PbGe5Si10 (space group P1) by DFT (PBE) (remark: doubtful) → effective mass of electrons 0.34 m_e